{"compound": "amorphous In-Zn oxide (In:Zn = 2:1)", "system": "In atom (with a share of the trapped electrons; neighbours O at 2.14, 2.15 and 2.22 Å; nearest metal Zn at 2.69 Å; 3.23 Å from the defect) at an O vacancy holding one H (charge -1; as H on metal; the missing O was bonded to 2 In and 2 Zn; nearest metals Zn at 2.1 Å, Zn at 2.2 Å, In at 2.5 Å, In at 2.5 Å and In at 3.2 Å)", "method": "r2SCAN", "remark": "a learned potential made the glass; the structure isn't a minimum in HSE06; it may ionize in a larger cell; metals trap two of the electrons, and in HSE06 such forms are almost never as stable as charge +1; includes a lasting rearrangement of the glass", "increase in s-electron count within the atomic sphere relative to the same atom without the defect": 0.27}
{"compound": "a single Co adatom on Cu(111) with Pt in a quarter of its top layer", "method": "RPBE", "remark": "the same calculation in r2SCAN+rVV10 missed its lab check on metal adatoms; the added element's arrangement is assumed", "adsorption energy relative to the free atom (negative = bound) [eV]": -2.459}
{"compound": "near-interfacial V_O defect with one H atom added, a-Hf0.5Zr0.5O2 on a-SiO2", "system": "distance from interface 1 into the amorphous Hf0.5Zr0.5O2: 0.3 Å", "method": "r2SCAN", "remark": "one site in one model; a metastable level in HSE06; the passivant doesn't stay bonded at the defect; includes a wider rearrangement of the stack; the same calculation in HSE06 missed its lab check", "(+3/+2) charge transition level above the VBM of amorphous Hf0.5Zr0.5O2 [eV]": 4.12}
{"compound": "clean anatase TiO2(101) surface", "system": "surface Ti atom (bonded to 5 O and H; 0.8 Å below the adsorbate-free surface's top heavy atom) beside intact adsorbed SiH3(NiPr2), coverage = 0.86/nm2", "method": "r2SCAN ΔSCF on r2SCAN+rVV10 geometries", "remark": "its lab check passed, but had no case like this; less sure for a transition metal in a compound", "initial-state contribution to the Ti 2p3/2 core-level shift relative to the substrate peak [eV]": -0.32}
{"compound": "amorphous oxide of In and Ga in the atomic ratio 1:5", "system": "O atom (bonded to 3 Ga; 3.56 Å from the defect) at an O vacancy (charge +2; the missing O was bonded to 1 In and 2 Ga; nearest metals Ga at 2.1 Å, Ga at 2.3 Å, In at 2.4 Å, Ga at 3.1 Å and Ga at 3.2 Å)", "method": "HSE06 on r2SCAN geometries", "remark": "such values missed their lab check; a learned potential made the glass; includes a lasting rearrangement of the glass", "¹⁷O quadrupolar coupling constant C_Q [MHz]": 5.92}
{"compound": "nickel monoaluminide", "space_group": "Pm-3m", "system": "vacancy-mediated migration of Ir, substitutional on the Ni site, paired with V_Ni", "method": "PBEsol on r2SCAN geometries", "remark": "not checked against measurements; activation energies built on it missed their lab check", "migration energy for three-dimensional diffusion [eV]": 3.35, "maximum saddle-point energy of the dopant-moving jumps, with the lowest dopant–vacancy pair as zero [eV]": 3.35}
{"compound": "manganese at the Σ3 (111) coherent twin boundary with a [1-10] tilt axis in fcc iridium", "system": "dopant on Ir site, 1.3 dopant atoms/nm²", "method": "PBEsol", "magnetic moment of the Mn impurity [μB]": 2.63}
{"compound": "SrZrO3 (perovskite, 8 f.u. cell, 1 Zn in place of Sr)", "system": "σ = 0, SG Pm, apc ≤ bpc ≤ cpc, single-domain, T = 0 K, constant strain", "method": "r2SCAN+rVV10 with PBEsol's Born charges and ε∞", "remark": "this method missed its lab check; the cell is polar, so this may be a frozen ferroelectric's response", "minimum eigenvalue of the total (electronic + ionic) dielectric tensor": 27.5, "intermediate principal static dielectric constant": 30.5, "static dielectric constant κ along the highest-permittivity principal axis": 33.2}
{"compound": "zinc-blende GaP", "space_group": "F-43m", "system": "N on P's site next to a vacancy of Ga, charge -1, spin 1, about C3v symmetry, nucleus: Ga with 4 P at 2.34 to 2.37 Å, 2.34 Å from the atom with the most spin, mean of 3 alike", "method": "DD-PBE0 on HSE06 geometries", "atomic spin population (Voronoi partitioning) [electrons]": 0.007}
{"compound": "a-InGaZnO4 (6.9 OH/nm²)", "system": "band of the skeletal bend at Al bonded to four O (the lower in wavenumber of 2 such; 4 modes per cell) at the reacting site after the step O-AlMe(OiPr)* + H2O → O-Al(OH)(OiPr)* + CH4 (earlier: AlMe2(OiPr) monomer binds at O-H and loses Me as CH4), in-plane cell area of 1.2 nm²", "method": "r2SCAN+rVV10", "remark": "not checked against measurements; one small patch, and a learned potential made the glass; the product may have lower forms", "out-of-plane IR intensity per cell [km/mol]": 27}
{"compound": "beta-Si3N4", "space_group": "P63/m", "system": "Ge on Si's site next to interstitial H, net spin 1 μB at charge 0 and 0 μB at charge -1", "method": "r2SCAN", "remark": "it has rearranged away from the named sites; one charge is never the lowest (negative U); such values missed their lab check", "PL band width W(0 K) for electron capture by the 0 state [eV]": 0.58, "0 K emission peak width (FWHM) for capture of a VBM hole by the -1 charge state [eV]": 0.51}
{"compound": "near-interface N dangling bond with three Ga back bonds for SiO2 on polar-oriented GaN", "system": "0.8 Å into the GaN from interface 2, the N face, (000-1), of GaN against SiO2, total charge 0, reaction: N-H + H′2 → N-H′ + HH′", "method": "r2SCAN + transition-state theory with a kT/h prefactor", "remark": "one path at one site in one model; not checked against measurements", "log10 of the forward rate constant (s⁻¹) from the ZPE-corrected barrier at 125 °C": -13.7, "log10 of the forward rate constant (s⁻¹) from the ZPE-corrected barrier at 400 °C": -2.6, "log10(k_reverse [s⁻¹]) at 125 °C, incl. ZPE": -13.6, "log10(k_reverse [s⁻¹]) at 400 °C, incl. ZPE": -2.6}